r2SCAN+U gives Ra2UZrO6 (Fm-3m) an average Bader volume per Ra atom of 26.5 Å³, an average Bader volume per U atom of 16.3 Å³, an average Bader volume per Zr atom of 10.0 Å³ and an average Bader volume per O atom of 14.6 Å³.

r²SCAN gives PrCdGa (P-62m) an average Bader volume per Pr atom of 23.0 Å³, an average Bader volume per Cd atom of 24.2 Å³ and an average Bader volume per Ga atom of 25.1 Å³.

r2SCAN+U gives MnO2 (manganese dioxide) (Fd-3m) an average Bader volume per Mn atom of 6.8 Å³ and an average Bader volume per O atom of 13.0 Å³.

r2SCAN+rVV10 predicts that Rb4AgI5 (I4) has an average Bader volume per Rb atom of 30.3 Å³, an average Bader volume per Ag atom of 24.8 Å³ and an average Bader volume per I atom of 58.1 Å³.

r2SCAN+rVV10 predicts that Ag3Cl4F (Cc) has an average Bader volume per Ag atom of 17.4 Å³, an average Bader volume per Cl atom of 26.3 Å³ and an average Bader volume per F atom of 15.6 Å³.

r²SCAN gives HoRu3B2 (P6/mmm) an average Bader volume per Ho atom of 14.7 Å³, an average Bader volume per Ru atom of 15.8 Å³ and an average Bader volume per B atom of 7.9 Å³.

r2SCAN+rVV10 gives Sr2ZnBi2 (Ibam) an average Bader volume per Sr atom of 21.9 Å³, an average Bader volume per Zn atom of 18.0 Å³ and an average Bader volume per Bi atom of 51.9 Å³.

r²SCAN predicts that ScIrPdAl (F-43m) has an average Bader volume per Sc atom of 9.3 Å³, an average Bader volume per Ir atom of 25.8 Å³, an average Bader volume per Pd atom of 19.6 Å³ and an average Bader volume per Al atom of 7.0 Å³.

r2SCAN+rVV10 predicts that CsNa2Pb2Br7 (I4/mmm) has an average Bader volume per Cs atom of 44.7 Å³, an average Bader volume per Na atom of 9.7 Å³, an average Bader volume per Pb atom of 24.2 Å³ and an average Bader volume per Br atom of 42.2 Å³.

r²SCAN gives Ti3NbIn2 (P-3m1) an average Bader volume per Ti atom of 12.7 Å³, an average Bader volume per Nb atom of 22.4 Å³ and an average Bader volume per In atom of 24.7 Å³.

r2SCAN+rVV10 gives Ac2Ni2Br (R-3m) an average Bader volume per Ac atom of 28.8 Å³, an average Bader volume per Ni atom of 18.9 Å³ and an average Bader volume per Br atom of 36.5 Å³.

r2SCAN+rVV10 predicts that MgGa2Se4 (magnesium gallium selenide) (I-4) has an average Bader volume per Mg atom of 6.9 Å³, an average Bader volume per Ga atom of 14.6 Å³ and an average Bader volume per Se atom of 34.9 Å³.

r²SCAN gives K2Na2CeO4 (C2/m) an average Bader volume per K atom of 20.7 Å³, an average Bader volume per Na atom of 9.4 Å³, an average Bader volume per Ce atom of 16.6 Å³ and an average Bader volume per O atom of 19.0 Å³.

r²SCAN predicts that LaGaSi (I4_1md) has an average Bader volume per La atom of 23.0 Å³, an average Bader volume per Ga atom of 20.8 Å³ and an average Bader volume per Si atom of 23.5 Å³.

r²SCAN gives CuAu4Zn4 (I4/mmm) an average Bader volume per Cu atom of 12.1 Å³, an average Bader volume per Au atom of 19.4 Å³ and an average Bader volume per Zn atom of 11.8 Å³.

r2SCAN+rVV10 gives KSeCN (P21/c) an average Bader volume per K atom of 21.3 Å³, an average Bader volume per C atom of 11.5 Å³, an average Bader volume per N atom of 21.8 Å³ and an average Bader volume per Se atom of 38.0 Å³.

r2SCAN+U predicts that T′-phase praseodymium cuprate has an average Bader volume per Pr atom of 16.6 Å³, an average Bader volume per Cu atom of 12.3 Å³ and an average Bader volume per O atom of 13.2 Å³.

r²SCAN gives CDO-type zeolite SiO2 (Cmcm) an average Bader volume per Si atom of 2.7 Å³ and an average Bader volume per O atom of 18.6 Å³.

r²SCAN gives TlPd2S3 (R-3m) an average Bader volume per Tl atom of 29.2 Å³, an average Bader volume per Pd atom of 16.0 Å³ and an average Bader volume per S atom of 23.6 Å³.

r²SCAN gives ordered HfGe0.5Si0.5 (P2_1/m) an average Bader volume per Hf atom of 14.8 Å³, an average Bader volume per Ge atom of 20.9 Å³ and an average Bader volume per Si atom of 19.6 Å³.

r2SCAN+rVV10 predicts that Cs5Sb2Br2 (Cmce) has an average Bader volume per Cs atom of 41.7 Å³, an average Bader volume per Sb atom of 56.2 Å³ and an average Bader volume per Br atom of 47.9 Å³.

r²SCAN predicts that Sr2MnInS5 (Cmc21) has an average Bader volume per Sr atom of 19.0 Å³, an average Bader volume per Mn atom of 11.5 Å³, an average Bader volume per In atom of 17.6 Å³ and an average Bader volume per S atom of 29.4 Å³.

r²SCAN predicts that Ni2RhZn4 (I4/mmm) has an average Bader volume per Ni atom of 13.1 Å³, an average Bader volume per Rh atom of 17.1 Å³ and an average Bader volume per Zn atom of 12.9 Å³.

r2SCAN+rVV10 gives CuPtS4 (C2/c) an average Bader volume per Cu atom of 13.7 Å³, an average Bader volume per Pt atom of 23.9 Å³ and an average Bader volume per S atom of 22.1 Å³.

r²SCAN predicts that K3LiP2O7 (C222_1) has an average Bader volume per K atom of 19.2 Å³, an average Bader volume per Li atom of 3.1 Å³, an average Bader volume per P atom of 2.9 Å³ and an average Bader volume per O atom of 17.3 Å³.

r²SCAN predicts that Ca2AgIn (Fm-3m) has an average Bader volume per Ca atom of 15.3 Å³, an average Bader volume per Ag atom of 35.0 Å³ and an average Bader volume per In atom of 41.4 Å³.

r²SCAN predicts that LaNi2In2 (C2/m) has an average Bader volume per La atom of 23.1 Å³, an average Bader volume per Ni atom of 16.2 Å³ and an average Bader volume per In atom of 23.6 Å³.

r²SCAN predicts that V4Mo3Ru (P4/mmm) has an average Bader volume per V atom of 10.3 Å³, an average Bader volume per Mo atom of 17.3 Å³ and an average Bader volume per Ru atom of 19.1 Å³.

r2SCAN+rVV10 predicts that MgAs2Te4 (R-3m) has an average Bader volume per Mg atom of 6.7 Å³, an average Bader volume per As atom of 20.5 Å³ and an average Bader volume per Te atom of 36.9 Å³.

r²SCAN predicts that Nb5V (C2/m) has an average Bader volume per Nb atom of 18.1 Å³ and an average Bader volume per V atom of 14.2 Å³.

r²SCAN gives Zn11In3 (Immm) an average Bader volume per Zn atom of 16.2 Å³ and an average Bader volume per In atom of 21.8 Å³.

r²SCAN gives YAu3 (Pm-3n) an average Bader volume per Y atom of 13.8 Å³ and an average Bader volume per Au atom of 22.1 Å³.